When the (100) surface of NaAuO2 (space group C2/m) (11.9 Å film) is calculated with DFT (LDA) (remark: doubtful: it includes the strain energy of another functional's geometry), the surface energy γ is 0.3 J m⁻².
We ran RPBE on the (11-20) surface of AuCuSn2 (space group P-3m1) (6.3 Å film) (remark: doubtful: it includes the strain energy of another functional's geometry) and found that its surface energy γ is 0.7 J m⁻².
We ran PET-OMat-S (machine-learned potential) on the (1 0 0) ordered PtGe₀.₅Si₀.₅ surface (space group Pmn2₁, no. 31) (3.6 Å slab) and found that its surface energy γ is 0.8 J m⁻².
We ran DFT-PBE on the (0 0 1) Fe₄B₃ surface (space group C2/c, no. 15) (3.7 Å slab) and found that its surface energy γ is 3.3 J m⁻².
We ran DFT-PBE on the (001) surface of SrSi2 (space group P4132) (9.8 Å film) and found that its surface energy γ is 0.8 J m⁻².
When the (11-20) ordered HgS₀.₅Se₀.₅ surface (space group P3m1, no. 156) (6.4 Å slab) is calculated with DFT-PBEsol, the surface energy γ is 0.2 J m⁻².
We ran MACE-MPA-0 (machine-learned potential) on the (0001) surface of rhombohedral Bi (space group R-3m) (11.6 Å film) and found that its surface energy γ is 0.2 J m⁻². In experiments on Bi (phase not stated), the mean surface energy is 0.5 J/m² (513 K).
We ran DFT-PBE on the (0001) hcp silver surface (9.6 Å slab) and found that its surface energy γ is 0.7 J m⁻². Experimentally, Ag (Fm-3m) has a mean surface energy of 1.13 J/m² (solid-vapor).
We ran DFT-PBEsol on the (10-10) hexagonal close-packed ruthenium surface (18.6 Å slab) and found that its surface energy γ is 3.5 J m⁻².
When the (1 0 0) ordered ZnSe₀.₅Te₀.₅ surface (space group Pmn2₁, no. 31) (8.3 Å slab) is calculated with MACE-MPA-0 (machine-learned potential), the surface energy γ is 0.2 J m⁻².
When the (11-20) surface of ZrSiC2 (space group P3m1) (6.6 Å film) is calculated with DFT-PBEsol, the surface energy γ is 1.4 J m⁻².
We ran PET-OMat-S (machine-learned potential) on the (11-20) Ga₂Al₃As₄Sb surface (space group R3m, no. 160) (8.3 Å slab) and found that its surface energy γ is 0.6 J m⁻².
When the (0 1 0) Bi₄PO₄Cl surface (space group C2/m, no. 12) (3.9 Å slab) is calculated with WC (remark: doubtful: it includes the strain energy of another functional's geometry), the surface energy γ is 0.6 J m⁻².
We ran DFT-PBEsol on the (010) surface of VTaO4 (space group Cmmm) (10.0 Å film) and found that its surface energy γ is 0.6 J m⁻².
We ran PET-OMAD-S (machine-learned potential) on the (10-11) rhombohedral antimony surface (space group R-3m, no. 166) (14.4 Å slab) and found that its surface energy γ is 0.3 J m⁻².
We ran DFT-PBE on the (0 0 1) Mn₂AlSb surface (space group P2₁, no. 4) (14.8 Å slab) and found that its surface energy γ is 1.0 J m⁻².
When the (1 1 0) B2 CoFe surface (space group Pm-3m, no. 221) (4.0 Å slab) is calculated with DFT-PBE, the surface energy γ is 2.3 J m⁻².
When the (1 0 0) PtNiAl₂ surface (space group Pmn2₁, no. 31) (6.2 Å slab) is calculated with DFT-PBEsol, the surface energy γ is 1.8 J m⁻².
When the (11-20) surface of CdHgSSe (space group R3m) (8.6 Å film) is calculated with SevenNet-0 (machine-learned potential), the surface energy γ is 0.2 J m⁻².
We ran RPBE on the (11-20) FeNiAs₄ surface (space group R-3m, no. 166) (8.2 Å slab) (remark: doubtful: it includes the strain energy of another functional's geometry) and found that its surface energy γ is 0.4 J m⁻².
We ran PET-OMAD-S (machine-learned potential) on the (10-10) PtSeTe surface (space group P-3m1, no. 164) (13.6 Å slab) and found that its surface energy γ is 0.7 J m⁻².
When the (1 0 0) monoclinic cobalt monogermanide surface (space group C2/m, no. 12) (16.9 Å slab) is calculated with DFT-r2SCAN (remark: doubtful: it includes the strain energy of another functional's geometry), the surface energy γ is 1.9 J m⁻².
We ran PET-MAD-S 1.6 (machine-learned potential) on a (0 0 1) slab of IrO₂ (iridium oxide) (space group P4₂/mnm, no. 136) (7.9 Å slab) and found that its surface energy γ is 2.9 J m⁻².
We ran PET-OMat-S (machine-learned potential) on a (0 0 1) slab of IrTe₂ (iridium ditelluride) (space group Pa-3, no. 205) (13.1 Å slab) and found that its surface energy γ is 0.3 J m⁻².